| Compound | Space group | Case | Method | Result | measured |
|---|---|---|---|---|---|
| lanthanum nickel manganese oxide La4NiMn3O12 | P-1, no. 2 | - | r²SCAN+U fit to orders | Weiss constant from a fit to ordered spin states 782 K | - |
| MnS2 | P-3m1 | - | r²SCAN+rVV10 | bulk modulus B0 37 GPa | MnS2 (hauerite, Pa-3): bulk modulus 76 GPa (static compression) |
| tungsten chromium beryllium boride WCr2Be4B4 | I4/mmm, no. 139 | treated as non-magnetic | r²SCAN | bulk modulus B0 249 GPa | - |
| CaLaCuMnO6 | Pc, no. 7 | - | r²SCAN+rVV10 | shear elastic modulus 89 GPa; Young's modulus (Y) 230 GPa | - |
| manganese iron antimonide MnFe2Sb3 | P63/mcm, no. 193 | - | r²SCAN | energy of the lowest non-altermagnetic order relative to the lowest altermagnetic order -14.5 meV per magnetic atom | - |
| Heusler Co2FeSi | - | (111) facet | r²SCAN+rVV10 | work function 4.1 eV | - |
| Li2MnScCrO5 | Cc, no. 9 | - | r²SCAN | total magnetic moment per atom 0.3 μB per atom | - |
| SrFe2SiO5 | P212121, no. 19 | - | r²SCAN+U | formation energy -2.4 eV per atom | - |
| Si3O6I | R-3m, no. 166 | - | r²SCAN | formation energy -2.7 eV per atom | - |
| NiSiO3 | P-62m, no. 189 | treated as non-magnetic | r²SCAN+U+rVV10 | average volume per atom 13 A^3/atom | - |
| cesium copper gallium chloride Cs2CuGaCl6 | Fm-3m, no. 225 | (111) facet | r²SCAN | surface energy per unit area 0.1 J/m² | - |
| calcium titanium oxide Ca2TiO4 | Pbam, no. 55 | (101) facet | r²SCAN | surface energy per unit area 0.9 J/m² | - |
| ordered Cs0.25K0.5Li0.25Ge | Pnma, no. 62 | (001) facet | r²SCAN | surface energy per unit area 0.2 J/m² | - |
| Y-Zr-Co compound YZrCo4 | F-43m, no. 216 | - | linear response in PBEsol | electron-phonon coupling constant 0.32 | - |
| strontium manganese arsenide SrMn2As2 | I4/mmm, no. 139 | - | r²SCAN | mass per unit volume 5.28 g/cm³; decomposition energy ΔEd (compound minus competing phases) -117 meV/atom; cohesion energy 3.72 eV per atom | - |
| SrCaS2 | Pmmn | - | r²SCAN | mass per unit volume 3.14 g/cm³; decomposition energy ΔEd (compound minus competing phases) 16 meV/atom; cohesion energy 4.89 eV per atom | - |
| NaOH | Pbcm, no. 57 | (100) facet | r²SCAN | ionization energy 4.7 eV | - |
| sodium calcium antimonide NaCaSb | F-43m, no. 216 | - | r²SCAN | bulk modulus B0 30 GPa | - |
| Sr-Ga-Sn compound SrGaSn5 | P3m1, no. 156 | - | r²SCAN | average volume per atom 32 A^3/atom | - |
| K3AsS4 | Pnma, no. 62 | - | HSE06 | computed E_gap 3.3 eV | - |
| nickel chromium sulfide NiCr2S4 | C2/m, no. 12 | - | r²SCANh | r²SCANh bandgap Eg 1.40 eV; r²SCANh direct–fundamental gap difference 0.13 eV | - |
| manganese molybdenum nitride Mn3MoN4 | P-3m1, no. 164 | - | r²SCAN | total magnetic moment per atom 0.0 μB per atom | - |
| α-Y2TiO5 | - | - | r²SCAN+rVV10 | mass per unit volume 4.78 g/cm³; cohesion energy 7.27 eV per atom | - |
| fcc CoH | - | (111) facet | r²SCAN | surface energy per unit area 1.7 J/m² | - |
| tantalum cobalt germanide TaCo6Ge6 | P6/mmm, no. 191 | - | the learned potential PET-OMATPES, at its own relaxed structure and not DFT's | equilibrium volume predicted by a machine-learned interatomic potential 12.61 A^3/atom; E_f (MLIP energies, MLIP-relaxed geometries) -0.093 eV per atom; formation energy with respect to competing phases, with relaxations and energies from the same ML interatomic potential 99 meV/atom | - |
| BeSi2Sb2 | Pmma | - | r²SCAN+rVV10 | computed E_gap 0.0 eV | - |
| yttrium silver oxide YAgO2 | P63/mmc, no. 194 | - | r²SCAN | total magnetic moment per atom 0.0 μB per atom | - |
| BeSi2O5 | Aem2, no. 39 | - | derived from the RPA on the volume (on r²SCAN's orbitals) | density (RPA) 2.60 g/cm³ | - |
| Ca4Y4Mn2Fe2GaZr3O24 | Cc, no. 9 | - | r²SCAN | largest site-resolved magnetic moment 3.89 Bohr magnetons; saturation magnetisation μ_0M_s 0.00 T; energetic preference for ferromagnetism over the lowest-lying alternative ordering -32 meV per magnetic atom | - |
| Mg6Mo2O9 | C2/m | - | r²SCAN+U | total magnetic moment per atom 0.0 μB per atom | - |
| Al2NbVTe6 | C2/c | - | r²SCAN+rVV10 | largest site-resolved magnetic moment 2.50 Bohr magnetons; saturation magnetisation μ_0M_s 0.04 T; Fermi-level spin polarization magnitude 14 %; energetic preference for ferromagnetism over the lowest-lying alternative ordering -32 meV per magnetic atom | - |
| gallium molybdenum oxide Ga2MoO5 | P21/c, no. 14 | - | r²SCAN | average volume per atom 10 A^3/atom | - |